formula, space group, functional, result
beta-tungsten monoboride, -, r²SCAN+rVV10, D(E) averaged from about 0.2 eV below to about 0.2 eV above EF 0.368 states/eV per atom; average Fermi velocity 7.067 10⁵ m/s
zinc silicon phosphide (ZnSiP₂), Fdd2, revPBE, average volume per atom 20 Å^3/atom
SnGeSiO₆, P2, SevenNet-0 (machine-learned potential), average volume per atom 18 Å^3/atom
ZnMnO₃, R3̄, PBEsol, mh* (harmonic average over directions) 2.097 mₑ; largest atomic spin magnetic moment 2.635 μB